[DFT (r2SCAN)] CuO (space group P4_2/mmc, No. 131): calculated band-gap energy = 0.40 eV